Calculated properties

Formula & System & Functional & Remark & Result \\
\hline
Cl-terminated Si(100)-(2×1) (one Cl per dimer atom) & etch step (*Si)2(*SiCl)SnCl + HCl(g) → (*Si)(*SiCl)SnCl2 + *SiH (HCl breaking the Sn-Si back bond; Sn in place of the reacting Si atom), lateral cell size: 1.18 nm² & rev-vdW-DF2//r²SCAN+rVV10 & r2SCAN+rVV10 missed its lab check on barriers; a higher saddle may lie on the way; a lower path may exist & energy barrier from the adsorbed reactants to the transition state 1.47 eV; ΔE‡ measured from the separated reactants 1.28 eV; reverse barrier height 1.10 eV; overall energy barrier (largest rise from any state to a later one) 1.47 eV \\
α-quartz SiO2(0001) with 9.7 F per nm² & etch step (*O)SiF3 + HF(g) + H2O(g) → *OH + H2O(g) + SiF4(g) (HF breaking the last Si-O back bond, with H2O as the proton's relay; once the site has reacted with 1 HF), 1.44 nm² cell & r²SCAN+rVV10 & this method missed its lab check on barriers; a higher saddle may lie on the way; the saddle covers only a later part of the step & energy barrier from the adsorbed reactants to the transition state 0.88 eV; ΔE‡ measured from the separated reactants 0.03 eV; max(E_later − E_earlier) over all pairs of states on the reaction pathway, desorption included 1.20 eV \\
β-Si3N4(0001) with 6.0 NH2 and 6.0 NH per nm² & etch step (*N)2(*NH)SiH + HF(g) → (*N)2(*NH)SiF + H2(g) (HF replacing H), 1.50 nm² cell & HSE06-D3(BJ)//r²SCAN+rVV10 with a CCSD(T) cluster correction & r2SCAN+rVV10 missed its lab check on barriers & energy barrier from the adsorbed reactants to the transition state 1.77 eV; ΔE‡ measured from the separated reactants 1.33 eV; reverse barrier height measured from the adsorbed product state 2.93 eV \\
H:Si(001)-2×1 & reaction GeH3SiH3(g) + H* → GeH3* + SiH4(g) (exchange with a surface group; the molecule's Ge atom gives one of its own H atoms to the leaving group, and takes the surface's) at a surface Ge atom next to Ge, computational cell spanning 2.36 nm^2 & r²SCAN+rVV10 & not checked against measurements & Ea (from the adsorbed state) 1.56 eV; E(TS) − E(separated reactants) 1.21 eV; Ea,rev (from adsorbed products) 1.78 eV; overall barrier Eb (biggest climb from any state to a downstream state, up to and including desorption) 1.56 eV \\